First-principles data

Within r2SCAN meta-GGA, Mg4IrZn2 (No. 166) is found to have a rigidity modulus of 41.9 GPa, an E of 104 GPa, a ν of 0.24, a mass density of 5.59 g/cm³, a modulus of hydrostatic compression of 67.4 GPa and a universal elastic anisotropy (AU) of 0.71.